First-principles data

Task: estimate the r²SCAN ΔSCF on r²SCAN+rVV10 geometries result for a C atom (bonded to 3 F and C) of intact adsorbed CF3COOH on pristine anatase TiO₂(101) (adsorbed at an areal density of 0.86/nm²) (remark: not checked against measurements).
Answer: C 1s binding energy minus that of C bonded to 3 F and C in gaseous CF₃COOH -1.07 eV, C 1s chemical shift in the initial-state approximation, referenced to carbon bonded to 3 F and one C in the free CF₃COOH molecule 0.14 eV and C 1s BE shift due to final-state effects (ref. C bound to 3 F and C in CF₃COOH vapour) -1.21 eV

Task: estimate the r²SCAN ΔSCF on r²SCAN+rVV10 geometries result for a C atom (bonded to 3 H and Si; one of 6 alike) of intact adsorbed SiMe3(NHSiMe3) on clean (0001) surface of ruthenium (adsorbed at an areal density of 0.99/nm²) (remark: not checked against measurements; at best metastable, as a reacted form is lower; the hole is probably overscreened in this small cell; a charge-transfer final state, so the main line may lie higher).
Answer: core-level C 1s binding-energy shift (relative to C bonded to 3 H and Si in gaseous SiMe3(NHSiMe3), after adding the adsorbate-free surface's work function) 0.10 eV

Q: What does HSE06 ΔSCF on r²SCAN+rVV10 geometries give for a C atom (in C4H13N2Si; bonded to 2 H, N and C; one of 2 alike) of the adsorbed product of the step N-SiH2(NEt2)* + NH2 → N-SiH(NH2)(NEt2)* + H (earlier: SiH2(NEt2)2 binds at N-H and loses NEt2 as HNEt2) on (0001) face of beta-Si₃N₄ bearing 6.0 NH₂ and 6.0 NH species per square nanometre (adsorbed at an areal density of 0.67/nm²) (remark: not checked against measurements; the product may have lower forms)?
A: The core-level C 1s binding-energy shift relative to C bonded to 2 H, N and C in gaseous SiH2(NEt2)2 is -1.23 eV.

Task: estimate the HSE06 ΔSCF on r²SCAN+rVV10 geometries result for a C atom (in CH2O2; bonded to H and 2 O, and to Si of the surface) of reacted HCOOH (inserted into a surface Si-Si bond) on (2×1)-reconstructed Si(100) surface with one Si–NH₂ and one Si–H per dimer, all Si–NH₂ on the same side of the row (adsorbed at an areal density of 0.85/nm²) (remark: not checked against measurements; other products may be lower).
Answer: E_B(C 1s) − E_B(C 1s of gaseous HCOOH, site bonded to H and 2 O) -4.50 eV

Task: estimate the HSE06 ΔSCF on r²SCAN geometries result for Ga on Si's site next to N on C's site in 4H-SiC [P63mc] (4H polytype, charge 0, on the Si site with 4 C at 1.89 to 1.90 Å and the C site with 4 Si at 1.88 to 1.90 Å, atom: C with 3 Si at 1.85 to 1.86 Å and 1 Ga at 1.97 Å, 2.0 Å from the defect) (remark: such values missed their lab check).
Answer: C 1s core-level shift relative to the same site in the perfect crystal -0.44 eV and C 1s core-level binding energy shift relative to the average over C sites in the perfect crystal -0.42 eV

Task: estimate the PBEsol ΔSCF on r²SCAN+rVV10 geometries result for a C atom (bonded to H and 2 C; one of 3 alike) of intact adsorbed (benzene)(1,3-cyclohexadiene)ruthenium on bare TiN (100) substrate (adsorbed at an areal density of 0.86/nm²) (remark: not checked against measurements; partly dissociated, with a bond stretched by over 18%).
Answer: core-level C 1s binding-energy shift (relative to C bonded to H, 2 C and Ru in gaseous Ru(C6H6)(chd), a mean over 6 such atoms, after adding the adsorbate-free surface's work function) -3.17 eV

Q: What does PBEsol ΔSCF on r²SCAN+rVV10 geometries give for a C atom (in C11H24N3Zr; bonded to H, 2 C and Zr; one of 5 alike) of reacted ZrCp(NMe2)3 (turned into C11H24N3Zr (with H from the slab, on O)) on Si0.5Ge0.5(100), with OH on each dimer's Si and H on its Ge, on alternate sides of the row (coverage 0.82 per nm²) (remark: not checked against measurements; one random arrangement of the alloy; other products may be lower)?
A: The carbon 1s core-level binding-energy shift relative to carbon bonded to H, 2 carbon and Zr in gaseous cyclopentadienyltris(dimethylamino)zirconium is -0.57 eV.

Task: estimate the PBEsol ΔSCF on r²SCAN+rVV10 geometries result for a C atom (bonded to 3 C) of adsorbed Pt(MeCp)Me3 (with a ligand detached from its metal) on bare AlN(10-10) (coverage 1.08 per nm²) (remark: not checked against measurements; partly dissociated, with a bond stretched by over 18%).
Answer: core-level C 1s binding-energy shift (relative to C bonded to 3 C and Pt in gaseous Pt(MeCp)Me3) -1.10 eV

Task: estimate the PBEsol ΔSCF on HSE06 geometries result for a C atom (bonded to 1 C at 1.53 Å and 3 Si at 1.94 to 1.99 Å; 1.7 Å from the defect's centre; 5.4 Å into the 4H-SiC from the interface) at a Si vacancy (charge +2; 5.3 Å into the 4H-SiC from the interface) in a stack of SiO₂/4H-SiC(112̄0) (remark: atoms' shifts narrowly missed their lab check; one small model of the interface; atoms move off their sites).
Answer: C 1s XPS chemical shift from the mean binding energy in the defect-free 4H-SiC interior 1.56 eV, initial-state contribution to the C 1s core-level shift relative to the mean line position inside defect-free 4H-SiC 1.76 eV and screening term in ΔE_B(C 1s), with the mean line inside the defect-free 4H-SiC taken as zero -0.20 eV

Q: What does PBEsol ΔSCF on r²SCAN+rVV10 geometries give for a C atom (in C4F4; bonded to 2 F and C, and to Al of the surface) of reacted hexafluorobutadiene (split into 2 × F (on Al) and C4F4 (on Al)) on clean (111) surface of aluminum (adsorbed at an areal density of 0.91/nm²) (remark: not checked against measurements; other products may be lower)?
A: The C 1s CLS (reference: C bonded to 2 F and C in C₄F₆ gas, adsorbate-free surface WF added) is -4.61 eV.

Q: What does HSE06 ΔSCF on r²SCAN+rVV10 geometries give for a C atom (in CHO2; bonded to H and 2 O) of reacted HCOOH (split into CHO2 (on Y) and H (on O)) on fluorinated bixbyite Y₂O₃(111) surface (3.1 bridging F/nm²) (adsorbed at an areal density of 0.52/nm²) (remark: not checked against measurements; other products may be lower; less sure, as electrons probably drifted into a level that the hole pulls down)?
A: The E_B(C 1s) − E_B(C 1s of gaseous HCOOH, site bonded to H and 2 O) is -2.08 eV.

Q: What does r²SCAN ΔSCF on r²SCAN+rVV10 geometries give for a C atom (bonded to 2 H and 2 C) of intact adsorbed Si(nPr)(OMe)3 on clean (110) surface of molybdenum (adsorbed at an areal density of 0.65/nm²) (remark: not checked against measurements; at best metastable, as a reacted form is lower; the hole is probably overscreened in this small cell; a charge-transfer final state, so the main line may lie higher)?
A: The core-level C 1s binding-energy shift (relative to C bonded to 2 H and 2 C in gaseous Si(nPr)(OMe)3, after adding the adsorbate-free surface's work function) is 0.68 eV and the final-state (screening) part of the C 1s shift (relative to C bonded to 2 H and 2 C in gaseous Si(nPr)(OMe)3, after adding the adsorbate-free surface's work function) is -1.27 eV.

Q: What does PBEsol ΔSCF on r²SCAN+rVV10 geometries give for a C atom (in CO; bonded to O, and to 3 Ni of the surface) of reacted Mo(CO)6 (split into C5MoO5 (on Ni) and CO (on Ni)) on clean (111) surface of nickel (adsorbed at an areal density of 1.20/nm²) (remark: not checked against measurements; other products may be lower)?
A: The C 1s core-level shift (work function of the adsorbate-free surface added) with respect to C bound to O and Mo in gaseous molybdenum hexacarbonyl is -2.66 eV.

Q: What does r²SCAN ΔSCF on r²SCAN+rVV10 geometries give for a C atom (in C2H7GaNO; bonded to 3 H and N; one of 2 alike) of the adsorbed product of the step O-Ga(NMe2)2* + H2O → O-Ga(NMe2)(OH)* + HNMe2 (earlier: Ga(NMe2)3 monomer binds at O-H and loses NMe2 as HNMe2) on a-InGaZnO₄ (6.9 OH/nm²) (adsorbed at an areal density of 0.86/nm²) (remark: not checked against measurements; one small patch, and a learned potential made the glass; the surface is metastable, as it has a lower form; the product may have lower forms)?
A: The core-level C 1s binding-energy shift (relative to C bonded to 3 H and N in gaseous Ga(NMe2)3) is -0.14 eV, the initial-state part of the C 1s shift (relative to C bonded to 3 H and N in gaseous Ga(NMe2)3) is 0.77 eV and the final-state (screening) part of the C 1s shift (relative to C bonded to 3 H and N in gaseous Ga(NMe2)3) is -0.91 eV.

Q: What does r²SCAN ΔSCF on r²SCAN+rVV10 geometries give for a C atom (bonded to 2 H, C and Zn; one of 2 alike) of intact adsorbed ZnEt2 on bare Cu(111) (coverage 0.67 per nm²) (remark: not checked against measurements; at best metastable, as a reacted form is lower)?
A: The core-level C 1s binding-energy shift (relative to C bonded to 2 H, C and Zn in gaseous ZnEt2, after adding the adsorbate-free surface's work function) is -1.65 eV, the initial-state part of the C 1s shift (relative to C bonded to 2 H, C and Zn in gaseous ZnEt2, after adding the adsorbate-free surface's work function) is 0.98 eV and the final-state (screening) part of the C 1s shift (relative to C bonded to 2 H, C and Zn in gaseous ZnEt2, after adding the adsorbate-free surface's work function) is -2.63 eV.

Task: estimate the r²SCAN ΔSCF on r²SCAN+rVV10 geometries result for a C atom (bonded to 2 H, C and Zn, and to Ta of the surface; one of 2 alike) of intact adsorbed ZnEt2 on bare cubic TaN(100), distorted (coverage 0.65 per nm²) (remark: not checked against measurements; the thin slab distorts; the surface is metastable, as it has a lower form; the slab is probably too thin, so it may be 0.4 eV off).
Answer: core-level C 1s binding-energy shift (relative to C bonded to 2 H, C and Zn in gaseous ZnEt2, after adding the adsorbate-free surface's work function) -1.42 eV, initial-state part of the C 1s shift (relative to C bonded to 2 H, C and Zn in gaseous ZnEt2, after adding the adsorbate-free surface's work function) 0.80 eV and final-state (screening) part of the C 1s shift (relative to C bonded to 2 H, C and Zn in gaseous ZnEt2, after adding the adsorbate-free surface's work function) -2.22 eV

Q: What does r²SCAN ΔSCF on r²SCAN+rVV10 geometries give for a C atom (bonded to 2 H, C and Al; one of 2 alike) of intact adsorbed AlEt3 on fluorinated monoclinic HfO₂(1̄11) with a surface F density of 18.3 × 10¹⁴ cm⁻² (adsorbed at an areal density of 0.76/nm²) (remark: not checked against measurements; the surface is metastable, as it has a lower form; partly dissociated, with a bond stretched by over 18%; a bond of the surface opens)?
A: The ΔBE(C 1s) vs. C bonded to 2 H, C and Al in AlEt3(g) is 0.13 eV, the initial-state part of the C 1s binding-energy shift relative to C bonded to 2 H, C and Al in gaseous AlEt3 is 1.06 eV and the final-state (screening) contribution to the C 1s core-level shift relative to C bonded to 2 H, C and Al in gaseous AlEt3 is -0.93 eV.

Task: estimate the HSE06 ΔSCF on r²SCAN+rVV10 geometries result for a C atom (in a molecule with no bond to the surface; bonded to H, C and N; one of 2 alike) of intact adsorbed imidazole on a-SiO₂ (4.1 OH/nm²) (adsorbed at an areal density of 0.69/nm²) (remark: not checked against measurements; one small patch, and a learned potential made the glass; the surface is metastable, as it has a lower form).
Answer: core-level C 1s binding-energy shift (relative to C bonded to H, C and N in gaseous imidazole, a mean over 2 such atoms) -0.29 eV

Q: What does r²SCAN ΔSCF on r²SCAN+rVV10 geometries give for a C atom (bonded to 3 H and N; one of 4 alike) of intact adsorbed SiMe2(NMe2)2 on clean monoclinic ZrO₂(1̄11) surface (adsorbed at an areal density of 0.75/nm²) (remark: not checked against measurements)?
A: The C 1s binding energy shift relative to C bonded to 3 H and one N in gas-phase SiMe2(NMe2)2 is -0.05 eV.

Task: estimate the HSE06 ΔSCF on r²SCAN+rVV10 geometries result for a C atom (in C2H5Al; bonded to 2 H, C and Al) of the adsorbed product of the step O-H* + O-AlEt2* → (O)2AlEt* + C2H6 (earlier: AlEt3 monomer binds at O-H and loses Et as C2H6) on hydroxylated hexagonal La2O3(0001), with 10.0 OH per nm² (coverage 0.83 per nm²) (remark: not checked against measurements; one of several forms of this termination; the surface is metastable, as it has a lower form; the product may have lower forms; a little less sure, as it converged slowly).
Answer: ΔBE(C 1s) vs. C bonded to 2 H, C and Al in AlEt3(g) -2.07 eV

Q: What does HSE06 ΔSCF on r²SCAN+rVV10 geometries give for a C atom (in a molecule with no bond to the surface; bonded to H, 2 C and Hf; one of 8 alike) of intact adsorbed Hf(MeCp)2Me(OMe) on α-Al₂O₃ (0001) (hydroxylated, bridging OH: 15.3 nm⁻²) (adsorbed at an areal density of 0.73/nm²) (remark: not checked against measurements)?
A: The core-level C 1s binding-energy shift (relative to C bonded to H, 2 C and Hf in gaseous Hf(MeCp)2Me(OMe), a mean over 8 such atoms) is -0.78 eV.

Q: What does all-electron r²SCAN ΔSCF on r²SCAN+rVV10 geometries give for a C atom (bonded to 2 H and 2 C) of gaseous cyclopentadiene (CpH) (isolated molecular species)?
A: The C 1s chemical shift referenced to the carbon atom bonded to 4 H in the free CH₄ molecule is 0.09 eV.

Q: What does HSE06 ΔSCF on r²SCAN+rVV10 geometries give for a C atom (in C4H10AlO; bonded to H, O and 2 C) of reacted AlMe2(OiPr) (split into C4H10AlO (on Ga and N) and CH3 (on Ga)) on bare GaN(10-10) (coverage 1.01 per nm²) (remark: not checked against measurements; other products may be lower)?
A: The carbon 1s core-electron binding energy shift (ΔCEBE) relative to C bonded to H, O and 2 C in gaseous (CH3)2AlOCH(CH3)2 is -0.29 eV.

Task: estimate the RPBE ΔSCF on r²SCAN+rVV10 geometries result for a C atom (bonded to H and 2 C, and to Rh of the surface; one of 6 alike) of intact adsorbed CoCp2 on bare Rh(111) (coverage 1.01 per nm²) (remark: not checked against measurements; partly dissociated, with a bond stretched by over 18%; includes a rearrangement of the slab).
Answer: C 1s BE shift from C with 4 bonded H neighbors in CH₄ vapor (WF of the adsorbate-free surface added) -1.64 eV

Q: What does CCSD(T) with a fixed core hole on r²SCAN+rVV10 geometries give for a C atom (bonded to 3 H and Al; one of 2 alike) of gaseous fluorodimethylaluminium (AlMe2F) (isolated molecular species) (remark: its lab check passed, but lacked some of these elements)?
A: The C 1s chemical shift referenced to the carbon atom bonded to 4 H in the free CH₄ molecule is -0.95 eV.

Q: What does r²SCAN ΔSCF on r²SCAN+rVV10 geometries give for a C atom (in C9H24N3Ti; bonded to 3 H and N; C-N 1.47 Å; one of 2 alike) of reacted Ti(NEtMe)4 (split into C9H24N3Ti (on Si and Ti) and C3H8N (on Ti)) on TiSi₂(001) (Strukturbericht C54, clean surface) (adsorbed at an areal density of 0.64/nm²) (remark: not checked against measurements; the thin slab distorts; the surface is metastable, as it has a lower form; other products may be lower)?
A: The core-level C 1s binding-energy shift (relative to C bonded to 3 H and N in gaseous Ti(NEtMe)4, a mean over 4 such atoms, after adding the adsorbate-free surface's work function) is -1.51 eV, the initial-state part of the C 1s shift (relative to C bonded to 3 H and N in gaseous Ti(NEtMe)4, a mean over 4 such atoms, after adding the adsorbate-free surface's work function) is 0.47 eV and the final-state (screening) part of the C 1s shift (relative to C bonded to 3 H and N in gaseous Ti(NEtMe)4, a mean over 4 such atoms, after adding the adsorbate-free surface's work function) is -1.98 eV.

Q: What does PBEsol ΔSCF on r²SCAN+rVV10 geometries give for a C atom (in CH3; bonded to 3 H, and to Ga of the surface) of reacted AlMe2(OiPr) (split into C4H10AlO (on Ga and O) and CH3 (on Ga)) on bare (010) β-Ga₂O₃ (adsorbed at an areal density of 0.73/nm²) (remark: not checked against measurements; the surface is metastable, as it has a lower form; other products may be lower)?
A: The ΔBE(C 1s) vs. C bonded to 3 H and Al in AlMe2(OiPr)(g) is -0.11 eV.

Task: estimate the r²SCAN ΔSCF on r²SCAN+rVV10 geometries result for a C atom (in C2H6ClSi; bonded to 3 H and Si; one of 2 alike) of reacted SiMe2Cl2 (split into C2H6ClSi (on Ir and O) and Cl (on Ir)) on (111) surface of iridium with 25% of its fcc hollows occupied by oxygen in a 2×2 superstructure (adsorbed at an areal density of 0.98/nm²) (remark: not checked against measurements; other products may be lower).
Answer: core-level C 1s binding-energy shift (relative to C bonded to 3 H and Si in gaseous SiMe2Cl2, after adding the adsorbate-free surface's work function) -1.23 eV, initial-state part of the C 1s shift (relative to C bonded to 3 H and Si in gaseous SiMe2Cl2, after adding the adsorbate-free surface's work function) 0.46 eV and final-state (screening) part of the C 1s shift (relative to C bonded to 3 H and Si in gaseous SiMe2Cl2, after adding the adsorbate-free surface's work function) -1.69 eV

Task: estimate the PBEsol ΔSCF on r²SCAN+rVV10 geometries result for a C atom (in CH3O3S; bonded to 3 H and S) of the adsorbed product of the step OH* + MeSO3H → O3SMe* + H2O on hydroxylated rutile SnO2(110), with 4.7 terminal OH and 4.7 bridging OH per nm² (coverage 0.78 per nm²) (remark: not checked against measurements; the product may have lower forms).
Answer: ΔBE(C 1s) vs. C bonded to 3 H and S in CH3SO3H(g) -1.55 eV

Task: estimate the HSE06 ΔSCF on r²SCAN+rVV10 geometries result for a C atom (in C4H10Al; bonded to 3 H and C; one of 2 alike) of reacted AlEt3 (split into C4H10Al (on Ge) and C2H5 (on Ge)) on clean Ge(100)-p(2×2) with buckled dimers (adsorbed at an areal density of 0.78/nm²) (remark: not checked against measurements; other products may be lower).
Answer: C 1s BE shift from gas-phase Et3Al (reference atom: C bonded to 3 H and C) -1.01 eV

Task: estimate the RPBE ΔSCF on r²SCAN+rVV10 geometries result for a C atom (in C5H5; bonded to H and 2 C, and to 2 Ta of the surface; one of 4 alike) of the adsorbed product of the step RuCp2 → Ru(C5H5)* + C5H5* on clean (110) surface of tantalum (adsorbed at an areal density of 0.81/nm²) (remark: not checked against measurements; the product may have lower forms).
Answer: work-function-corrected C 1s BE shift (adsorbate-free surface Φ added) relative to C bonded to H, 2 C and Ru in gas-phase Ru(C5H5)2 -1.23 eV

Task: estimate the PBEsol ΔSCF on r²SCAN+rVV10 geometries result for a C atom (in C2H6Al; bonded to 3 H and Al) of reacted AlMe2Cl (split into C2H6Al (on F, O and Zn) and Cl (on Zn)) on fluorinated ZnO(101̄0) (wurtzite) with F at 11.9 per nm² (adsorbed at an areal density of 0.75/nm²) (remark: not checked against measurements; the surface is metastable, as it has a lower form; other products may be lower).
Answer: C 1s photoelectron binding-energy shift ΔE_b, taking C bonded to 3 H and Al in gaseous AlCl(CH3)2 as zero -0.98 eV